Calculated properties

At the DD-PBE0 on r2SCAN geometries level, an extra Co atom in silicon-rich hydrogenated amorphous silicon nitride (SiN:H) with 13% H (charge 0, mean over cells) (remark: not checked against measurements; the glass is a bond-switching model; charge or spin leaves the guest in some cells; an electronic state is unsure; a lower path may be missing) shows an E_m for migration 10 Å away from the lowest-energy site of 2.42 eV.
According to r2SCAN on r2SCAN+rVV10 geometries, a Si atom (bonded to 3 H and N, and to 2 O of the surface) of intact adsorbed trisilylamine on hydroxylated monoclinic ZrO2(-111), with 4.5 bridging OH per nm² (coverage 0.75 per nm²) has a Q_Bader of Si (ground state) of 2.92 e, a q_Bader(Si) with the core hole (hole charge included) of 2.36 e and a screening electrons gained by the adsorbate with the core hole (Bader count, which overstates charge transfer) of 0.41.
According to hybrid DFT (HSE06), Li_{Ti} in rhombohedral barium titanium oxide (each chemical potential set to the energy per atom of the pure element) (remark: a hybrid suits this metal reservoir poorly; not checked against measurements) has a formation energy for E_F in the middle of the band gap of 6.24 eV, a favored charge state for the Fermi level at the gap center of -3 e and a defect formation energy ΔH_D,q (q = -3, E_F = E_V) of 12.48 eV.
At the DFT (r2SCAN) level, O vacancy near the amorphous Al2O3/amorphous SiO2 interface (within non-crystalline Al2O3, 1.2 Å from interface no. 2) (remark: one site in one model; shallow levels aren't counted; a lower structure may be missing) shows a lowest-formation-energy charge state with the Fermi level at the valence band edge of amorphous Al2O3 of 2 e and a stable charge state at the CBM of amorphous Al2O3 of -1 e.